clean RuAl(110) slab, surface Ru atom (bonded to 6 Al and 4 Ru, and to Si and Cl of the adsorbate; 0.2 Å above the adsorbate-free surface's top heavy atom; one of 2 alike) beside reacted SiMe2Cl2 (split into C2H6Si (on Ru) and 2 × Cl (on Al and Ru)), coverage 1.00 per nm² by RPBE ΔSCF on r2SCAN+rVV10 geometries (remark: its lab check passed, but had no case like this; other products may be lower) → E<sub>B</sub>(Ru 3d5/2) − E<sub>B</sub>(substrate Ru 3d5/2) 0.27 eV